Computed values

## NbWS4 in P-6m2
rVV10 results
volume: 19.3 Å³/atom